DFT results

DFT-PBE gives BaI9 [Cm, No. 8] a net moment of 0.00 μB per atom.

DFT-PBE predicts that La5OsAl3 [P63/mcm, No. 193] has an energy of formation of -0.18 eV per atom.

DFT-HSE06 predicts that Rb2NiP2 [I4/mmm, No. 139] has a calculated band gap of 0.65 eV.

r2SCAN+rVV10 gives Rb3(OH)3·2H2O [P1, No. 1] a volume of 12.1 Å³ per atom.

DFT-HSE06 gives NaCu2InI6 [C2/m, No. 12] a calculated band gap of 0.64 eV.

DFT-r2SCAN gives Sr2MgMn2Bi2O2 [I4/mmm, No. 139] a density of 6.77 g/cm³, an energy above competing phases of 49 meV/atom and a cohesive energy of 3.98 eV/atom.

DFT-r2SCAN predicts that V2CoBe3 [R-3m, No. 166] has an energy of formation of -0.23 eV per atom.

DFT-r2SCAN predicts that SrIr2Ga2 [I4/mmm, No. 139] has a net moment of 0.00 μB per atom.

DFT-HSE06 gives PdSnF8 [Imm2, No. 44] a calculated band gap of 2.92 eV.

DFT-PBE predicts that FeRh4Al3 [Im-3m] has an energy of formation of -0.85 eV per atom.

HSEsol gives LiTlHgTe2 [I-4m2, No. 119] a calculated band gap of 1.15 eV.

Experimentally, CoS (P63/mmc) has a density of 5.95 g/cm³ and a cohesive energy of 4.1 eV per atom. DFT-r2SCAN gives CoS [P42/mnm, No. 136] a density of 4.08 g/cm³, an energy above competing phases of 28 meV/atom and a cohesive energy of 4.29 eV/atom.

r2SCAN+U gives Na3Ni2RuO6 [C2/m, No. 12] a calculated least direct gap of 1.17 eV.

r2SCAN+rVV10 predicts that RbBiAl2O6 [P312] has a volume of 15.7 Å³ per atom.

DFT-r2SCAN predicts that BaCdSb [C2/m, No. 12] has a net moment of 0.00 μB per atom.

DFT-PBE predicts that TmMgZn [P-62m, No. 189] has a bulk modulus of 57 GPa.